Calculated properties

LaScP (space group I4/mmm) | rev-vdW-DF2 | density of states within about 0.2 eV of the Fermi level 1.287 states/eV per atom
Ta-Mo compound TaMo₁₀ (space group C2/m, monoclinic), (110) slab, film thickness 8.3 Å | PBEsol | density of states within about 0.2 eV of the Fermi level 0.923 states/eV per atom
Ti-Nb-Ni compound TiNbNi (space group Ima2, orthorhombic) | optB86b-vdW | density of states within about 0.2 eV of the Fermi level 1.082 states/eV per atom
Zr-Ti-Ag compound ZrTiAg (space group P4/nmm, tetragonal) | PBEsol | density of states within about 0.2 eV of the Fermi level 0.815 states/eV per atom | shear modulus (Hill average) 46.70 GPa | Young's modulus (Hill average) 123.9 GPa | elastic constant C11 153.9 GPa | elastic constant C12 106.5 GPa | elastic constant C13 90.01 GPa
Au₅In₂Sb₂ (gold indium antimonide) (space group P3̄m1, trigonal) | r²SCAN+rVV10 | density of states within about 0.2 eV of the Fermi level 0.407 states/eV per atom
Pd-Au-Bi compound Pd₅Au₄Bi (space group P4/mmm, tetragonal), (110) slab, film thickness 4.7 Å | PBEsol | density of states within about 0.2 eV of the Fermi level 0.698 states/eV per atom
Rh-Zn compound RhZn₈ (space group I4/mmm, tetragonal) | r²SCAN-L | density of states within about 0.2 eV of the Fermi level 0.260 states/eV per atom
Mg-Hf-Pt compound Mg₂HfPt₃ (space group P3̄m1, trigonal), (101̄0) slab, film thickness 7.9 Å | r²SCAN+D3(BJ)-ATM | density of states within about 0.2 eV of the Fermi level 0.417 states/eV per atom
Ir-Co compound IrCo₂ (space group P6̄m2, hexagonal), (112̄0) slab, film thickness 7.8 Å | r2SCAN (remark: not the ground state) | density of states within about 0.2 eV of the Fermi level 0.837 states/eV per atom | spin polarisation near the Fermi level -49.68 % | largest spin moment on one atom 2.256 μB
SrPtAl₂Si (strontium platinum aluminum silicide) (space group I4mm, tetragonal), (100) slab, film thickness 6.3 Å | PBEsol (remark: doubtful) | density of states within about 0.2 eV of the Fermi level 0.508 states/eV per atom
Ca-Y-Pt compound CaYPt₂ (space group Fm3̄m, cubic), (110) slab, film thickness 7.3 Å | TM | density of states within about 0.2 eV of the Fermi level 0.514 states/eV per atom
Rh-Pt compound Rh₂Pt₅ (space group C2/m, monoclinic), (001) slab, film thickness 6.1 Å | r2SCAN | density of states within about 0.2 eV of the Fermi level 1.701 states/eV per atom